Relaxed structures from a DFT study of one Cr atom on free-standing pristine monolayer 1H-WSe2, at 2% biaxial tension

They can include metastable forms and reference structures, such as a clean host or a free molecule. Learned potentials proposed many of the starting structures, and made any amorphous part.

A slab (CrSe54W27, net moment 4 μB), relaxed in r2SCAN+rVV10:
82
Lattice="15.1432 8.743 0 -15.1432 8.743 0 0 0 17" pbc="T T F"
Se -1.686 0.973 5.988
Se -6.738 3.889 5.981
Se -3.369 3.886 5.98
Se -0.004 3.879 5.986
Se 3.366 3.879 5.986
Se 6.732 3.886 5.98
Se -11.79 6.806 6.017
Se -8.418 6.805 5.986
Se -5.05 6.801 5.978
Se -1.684 6.798 5.978
Se 1.682 6.793 5.981
Se 5.047 6.798 5.978
Se 8.413 6.801 5.978
Se 11.781 6.805 5.986
Se -13.462 9.703 6.017
Se -10.094 9.716 5.988
Se -6.73 9.717 5.98
Se -3.365 9.715 5.978
Se 0 9.711 5.98
Se 3.363 9.711 5.98
Se 6.728 9.715 5.978
Se 10.092 9.717 5.98
Se -5.043 12.632 5.981
Se -1.677 12.63 5.986
Se 1.681 12.626 5.988
Se 5.04 12.63 5.986
Se 0.009 15.549 6.017
W -3.373 1.947 7.626
W -0.016 1.946 7.636
W -8.417 4.859 7.628
W -5.052 4.859 7.622
W -1.688 4.859 7.624
W 1.681 4.853 7.628
W 5.051 4.859 7.624
W 8.415 4.86 7.622
W -10.087 7.783 7.636
W -6.728 7.774 7.624
W -3.366 7.771 7.62
W -0.002 7.768 7.622
W 3.365 7.768 7.622
W 6.729 7.771 7.62
W 10.091 7.774 7.624
W 13.45 7.783 7.636
W -11.765 10.689 7.636
W -8.408 10.69 7.626
W -5.045 10.687 7.622
W -1.684 10.681 7.624
W 1.681 10.678 7.626
W 5.047 10.681 7.624
W 8.408 10.687 7.622
W -3.363 13.602 7.628
W 0.004 13.586 7.636
W 3.359 13.586 7.636
W -13.462 7.772 7.672
Se -1.699 0.98 9.283
Se 1.681 1.015 9.312
Se -6.733 3.886 9.266
Se -3.372 3.891 9.267
Se -0.008 3.896 9.273
Se 3.371 3.896 9.273
Se 6.735 3.891 9.267
Se -11.742 6.778 9.312
Se -8.402 6.801 9.273
Se -5.047 6.801 9.265
Se -1.686 6.801 9.265
Se 1.681 6.799 9.266
Se 5.049 6.801 9.265
Se 8.409 6.801 9.265
Se 11.765 6.801 9.273
Se -10.081 9.723 9.283
Se -6.724 9.717 9.267
Se -3.366 9.712 9.265
Se -0.002 9.707 9.267
Se 3.365 9.707 9.267
Se 6.729 9.712 9.265
Se 10.087 9.717 9.267
Se -5.048 12.629 9.266
Se -1.689 12.618 9.273
Se 1.681 12.611 9.283
Se 5.052 12.618 9.273
Se -0.039 15.521 9.312
Cr -13.462 7.771 11.022

A slab (CrSe54W27, net moment 4 μB), relaxed in r2SCAN+rVV10:
82
Lattice="15.1432 8.743 0 -15.1432 8.743 0 0 0 17" pbc="T T F"
Se -1.68 0.969 5.908
Se 1.678 0.969 5.908
Se -6.736 3.889 5.886
Se -3.37 3.889 5.886
Se -0.001 3.875 5.901
Se 3.367 3.889 5.886
Se 6.734 3.889 5.886
Se -11.788 6.805 5.901
Se -8.42 6.803 5.89
Se -5.051 6.802 5.885
Se -1.684 6.793 5.89
Se 1.682 6.793 5.89
Se 5.049 6.802 5.885
Se 8.417 6.803 5.89
Se 11.786 6.805 5.901
Se -10.092 9.716 5.886
Se -6.729 9.716 5.885
Se -3.367 9.711 5.885
Se -0.001 9.709 5.886
Se 3.364 9.711 5.885
Se 6.727 9.716 5.885
Se 10.09 9.716 5.886
Se -5.043 12.632 5.89
Se -1.685 12.624 5.886
Se 1.682 12.624 5.886
Se 5.041 12.632 5.89
Se -0.001 15.547 5.908
W -3.38 1.951 7.524
W 3.378 1.951 7.524
W -8.417 4.859 7.53
W -5.053 4.861 7.529
W -1.687 4.854 7.536
W 1.685 4.854 7.536
W 5.051 4.861 7.529
W 8.415 4.859 7.531
W -10.098 7.776 7.536
W -6.732 7.773 7.529
W -3.368 7.77 7.529
W -0.001 7.768 7.531
W 3.365 7.77 7.529
W 6.73 7.773 7.529
W 10.096 7.776 7.536
W -8.408 10.688 7.529
W -5.047 10.685 7.529
W -1.685 10.68 7.529
W 1.683 10.68 7.529
W 5.045 10.685 7.529
W 8.406 10.688 7.529
W -3.362 13.599 7.536
W -0.001 13.584 7.524
W 3.359 13.599 7.536
W -0.001 1.943 7.556
W -13.462 7.772 7.556
W 13.46 7.772 7.556
Se -1.692 0.976 9.206
Se 1.69 0.976 9.206
Se -6.736 3.888 9.172
Se -3.376 3.89 9.176
Se -0.001 3.894 9.189
Se 3.374 3.89 9.176
Se 6.733 3.888 9.172
Se -11.772 6.796 9.189
Se -8.413 6.802 9.174
Se -5.051 6.802 9.173
Se -1.686 6.8 9.174
Se 1.684 6.8 9.174
Se 5.049 6.802 9.173
Se 8.411 6.802 9.174
Se 11.77 6.796 9.189
Se -10.088 9.721 9.176
Se -6.729 9.715 9.173
Se -3.367 9.711 9.173
Se -0.001 9.71 9.172
Se 3.365 9.711 9.173
Se 6.726 9.715 9.173
Se 10.086 9.721 9.176
Se -5.048 12.627 9.174
Se -1.682 12.618 9.176
Se 1.68 12.618 9.176
Se 5.045 12.627 9.174
Se -0.001 15.533 9.206
Cr -0.001 -0.001 11.115

A slab (CrSe54W27, net moment 4 μB), relaxed in r2SCAN+rVV10:
82
Lattice="15.1432 8.743 0 -15.1432 8.743 0 0 0 17" pbc="T T F"
Se -1.653 0.966 6.018
Se -6.713 3.877 5.982
Se -3.348 3.875 5.991
Se 0.019 3.862 6.018
Se 3.387 3.876 5.991
Se -8.4 6.792 5.983
Se -5.032 6.789 5.982
Se -1.666 6.782 5.988
Se 1.704 6.782 5.989
Se 5.07 6.789 5.982
Se 8.438 6.792 5.983
Se -13.452 9.709 6.018
Se -10.08 9.708 5.988
Se -6.712 9.704 5.979
Se -3.346 9.701 5.98
Se 0.019 9.695 5.983
Se 3.385 9.701 5.98
Se 6.751 9.704 5.98
Se 10.119 9.708 5.988
Se -8.391 12.62 5.982
Se -5.027 12.617 5.98
Se -1.662 12.614 5.982
Se 1.701 12.614 5.982
Se 5.065 12.617 5.979
Se -3.339 15.533 5.989
Se 0.019 15.528 5.991
Se 3.378 15.532 5.988
W -3.355 1.941 7.638
W -8.397 4.846 7.624
W -5.036 4.85 7.627
W -1.676 4.848 7.638
W 1.715 4.848 7.638
W 5.074 4.85 7.627
W -10.08 7.762 7.629
W -6.714 7.762 7.624
W -3.35 7.761 7.626
W 0.019 7.756 7.63
W 3.389 7.762 7.626
W 6.753 7.762 7.624
W 10.118 7.762 7.63
W -11.749 10.684 7.637
W -8.39 10.676 7.625
W -5.029 10.674 7.622
W -1.664 10.67 7.624
W 1.703 10.67 7.624
W 5.067 10.674 7.622
W 8.429 10.677 7.626
W -6.707 13.59 7.624
W -3.345 13.584 7.626
W 0.019 13.58 7.627
W 3.384 13.584 7.625
W -1.659 16.49 7.638
W 1.698 16.489 7.638
W 0.019 1.931 7.673
Se -3.361 3.883 9.284
Se 0.019 3.916 9.316
Se 3.4 3.883 9.284
Se -8.395 6.789 9.267
Se -5.035 6.793 9.269
Se -1.67 6.798 9.275
Se 1.708 6.798 9.275
Se 5.073 6.793 9.269
Se 8.434 6.789 9.268
Se -13.404 9.681 9.315
Se -10.064 9.703 9.275
Se -6.709 9.704 9.267
Se -3.348 9.704 9.267
Se 0.019 9.701 9.268
Se 3.387 9.704 9.267
Se 6.747 9.704 9.267
Se 10.103 9.703 9.275
Se 13.443 9.682 9.316
Se -8.386 12.62 9.269
Se -5.029 12.614 9.267
Se -1.664 12.609 9.269
Se 1.703 12.609 9.269
Se 5.067 12.614 9.267
Se 8.425 12.62 9.269
Se -3.351 15.521 9.275
Se 0.02 15.513 9.284
Se 3.39 15.521 9.275
Cr 0.024 1.928 11.021

A slab (CrSe54W27), relaxed in r2SCAN+rVV10:
82
Lattice="15.1432 8.743 0 -15.1432 8.743 0 0 0 17" pbc="T T F"
Se -1.698 1.028 6.2
Se 1.696 1.028 6.2
Se -6.726 3.896 6.234
Se -3.369 3.9 6.244
Se 3.366 3.901 6.244
Se 6.723 3.896 6.234
Se -8.38 6.798 6.226
Se -5.031 6.813 6.245
Se 5.029 6.813 6.245
Se 8.378 6.798 6.226
Se -10.089 9.726 6.232
Se -6.72 9.724 6.241
Se 6.717 9.724 6.242
Se 10.087 9.726 6.232
Se -3.437 15.481 6.187
Se 3.435 15.482 6.187
Se -0.001 3.88 6.271
Se -1.675 6.809 6.262
Se 1.672 6.809 6.262
Se -3.351 9.736 6.27
Se -0.001 9.744 6.29
Se 3.348 9.736 6.27
Se -5.044 12.626 6.263
Se 5.042 12.626 6.263
Se -1.61 12.701 6.394
Se 1.608 12.701 6.394
Se -0.001 15.566 6.409
W -13.288 7.867 7.813
W 13.285 7.867 7.812
W -0.001 1.925 7.913
W -3.369 1.954 7.879
W 3.366 1.955 7.879
W -8.398 4.863 7.883
W -5.048 4.867 7.886
W -1.689 4.859 7.901
W 1.687 4.859 7.9
W 5.046 4.867 7.886
W 8.395 4.863 7.883
W -10.064 7.768 7.859
W -6.72 7.778 7.882
W -3.361 7.778 7.901
W -0.001 7.778 7.915
W 3.359 7.778 7.901
W 6.717 7.778 7.882
W 10.062 7.768 7.859
W -8.409 10.696 7.877
W -5.055 10.687 7.903
W -1.692 10.687 7.941
W 1.69 10.687 7.941
W 5.052 10.687 7.903
W 8.407 10.696 7.877
W -3.398 13.612 7.931
W 3.396 13.612 7.931
W -0.001 13.702 8.151
Se -6.725 3.89 9.527
Se -3.378 3.889 9.534
Se -0.001 3.884 9.54
Se 3.375 3.889 9.534
Se 6.722 3.89 9.527
Se -11.734 6.828 9.527
Se -8.399 6.808 9.522
Se -5.049 6.805 9.533
Se -1.686 6.798 9.548
Se 1.684 6.798 9.548
Se 5.047 6.805 9.533
Se 8.396 6.808 9.522
Se 11.731 6.828 9.526
Se -10.082 9.713 9.51
Se -6.742 9.716 9.531
Se 6.74 9.716 9.531
Se 10.079 9.713 9.51
Se -5.091 12.63 9.549
Se 5.088 12.63 9.549
Cr -0.002 16.506 9.458
Se 1.699 0.98 9.585
Se -3.387 9.706 9.56
Se -0.001 9.711 9.576
Se 3.385 9.706 9.56
Se 13.443 9.723 9.586
Se -1.775 12.597 9.611
Se 1.773 12.597 9.611
Se 0 14.764 10.813

A slab (CrSe54W27), relaxed in r2SCAN+rVV10:
82
Lattice="15.1432 8.743 0 -15.1432 8.743 0 0 0 17" pbc="T T F"
Se -0.003 4.106 6.741
Se 3.555 15.431 6.724
Se 3.353 3.903 6.849
Se 11.62 6.709 6.774
Se -8.35 6.775 6.844
Se -5.029 6.802 6.845
Se 5.031 6.8 6.847
Se -1.696 6.87 6.848
Se 1.693 6.869 6.848
Se -10.089 9.699 6.845
Se -6.74 9.699 6.847
Se -3.381 9.734 6.849
Se 3.378 9.729 6.844
Se 6.743 9.692 6.848
Se 1.7 12.627 6.849
Se 5.102 12.582 6.843
Se -1.657 0.998 6.905
Se 1.677 0.979 6.891
Se -3.352 3.899 6.857
Se 6.703 3.871 6.858
Se 8.361 6.777 6.861
Se -0.004 9.75 6.856
Se 10.094 9.689 6.863
Se -5.095 12.593 6.861
Se -1.71 12.633 6.861
Se 8.444 12.608 6.854
Se 0.022 15.535 6.91
Cr -0.001 0.001 8.484
W -3.4 1.961 8.505
W 3.392 1.958 8.483
W -0.008 2.369 8.485
W 8.374 4.834 8.504
W -5.027 4.866 8.495
W -1.67 4.935 8.493
W 1.667 4.933 8.492
W 5.023 4.864 8.497
W -10.044 7.723 8.483
W 10.043 7.724 8.514
W -6.702 7.761 8.494
W -3.376 7.805 8.497
W -0.002 7.816 8.495
W 3.373 7.803 8.495
W 6.699 7.76 8.5
W -8.421 10.661 8.495
W -5.075 10.663 8.501
W -1.705 10.7 8.5
W 1.702 10.699 8.493
W 5.072 10.662 8.494
W 8.417 10.66 8.499
W -3.435 13.576 8.514
W -0.002 13.551 8.498
W 3.435 13.574 8.483
W 6.767 13.577 8.491
W -2.039 16.294 8.545
W 2.036 16.288 8.457
Se -1.68 0.983 10.087
Se 1.652 0.978 10.082
Se -6.704 3.871 10.135
Se -3.354 3.905 10.139
Se 3.345 3.895 10.131
Se 6.696 3.865 10.14
Se -8.361 6.777 10.134
Se -5.032 6.801 10.145
Se 5.025 6.8 10.147
Se -1.695 6.867 10.141
Se 1.692 6.865 10.14
Se -10.101 9.691 10.128
Se -6.746 9.693 10.146
Se -3.38 9.729 10.149
Se 0.002 9.748 10.137
Se 3.377 9.731 10.144
Se 6.738 9.697 10.147
Se 10.087 9.701 10.148
Se -1.701 12.626 10.147
Se 1.707 12.63 10.135
Se 5.095 12.59 10.135
Se -0.005 15.534 10.078
Se 0 4.096 10.239
Se -11.614 6.705 10.224
Se 8.348 6.775 10.151
Se -5.104 12.583 10.152
Se 11.588 6.69 10.276

A slab (CrSe54W27), relaxed in r2SCAN+rVV10:
82
Lattice="15.1432 8.743 0 -15.1432 8.743 0 0 0 17" pbc="T T F"
Cr 0 17.484 5.882
Se -1.691 0.975 7.797
Se 1.689 0.976 7.797
Se -6.735 3.888 7.831
Se -3.376 3.89 7.827
Se -0.001 3.894 7.815
Se 3.374 3.89 7.827
Se 6.733 3.888 7.831
Se -11.772 6.796 7.814
Se -8.413 6.802 7.829
Se -5.051 6.802 7.83
Se -1.686 6.8 7.829
Se 1.683 6.799 7.829
Se 5.049 6.802 7.83
Se 8.411 6.802 7.829
Se 11.77 6.796 7.815
Se -10.089 9.721 7.827
Se -6.728 9.715 7.83
Se -3.367 9.711 7.83
Se -0.001 9.71 7.831
Se 3.365 9.711 7.83
Se 6.726 9.715 7.83
Se 10.087 9.721 7.827
Se -5.048 12.627 7.829
Se -1.682 12.618 7.827
Se 1.68 12.618 7.827
Se 5.046 12.627 7.829
Se -0.001 15.534 7.797
W -0.001 1.943 9.448
W -13.462 7.771 9.448
W 13.46 7.771 9.448
W -3.38 1.951 9.479
W 3.378 1.951 9.479
W -8.417 4.859 9.472
W -5.053 4.861 9.474
W -1.687 4.854 9.467
W 1.685 4.854 9.467
W 5.051 4.861 9.474
W 8.415 4.859 9.472
W -10.098 7.776 9.466
W -6.732 7.773 9.473
W -3.368 7.77 9.474
W -0.001 7.767 9.472
W 3.365 7.77 9.473
W 6.73 7.773 9.474
W 10.096 7.776 9.467
W -8.408 10.687 9.474
W -5.047 10.685 9.473
W -1.685 10.68 9.474
W 1.683 10.68 9.474
W 5.045 10.685 9.473
W 8.406 10.687 9.474
W -3.362 13.599 9.467
W -0.001 13.584 9.479
W 3.36 13.599 9.467
Se -1.681 0.969 11.095
Se 1.679 0.969 11.095
Se -6.736 3.888 11.116
Se -3.37 3.889 11.117
Se -0.001 3.876 11.102
Se 3.367 3.889 11.117
Se 6.734 3.888 11.116
Se -11.788 6.805 11.102
Se -8.42 6.803 11.113
Se -5.051 6.802 11.118
Se -1.684 6.794 11.113
Se 1.682 6.794 11.113
Se 5.049 6.802 11.118
Se 8.417 6.803 11.113
Se 11.786 6.805 11.102
Se -10.092 9.716 11.116
Se -6.729 9.715 11.118
Se -3.366 9.711 11.118
Se -0.001 9.709 11.117
Se 3.364 9.711 11.118
Se 6.727 9.715 11.118
Se 10.09 9.716 11.116
Se -5.044 12.632 11.113
Se -1.685 12.624 11.116
Se 1.683 12.624 11.116
Se 5.041 12.632 11.113
Se -0.001 15.546 11.095
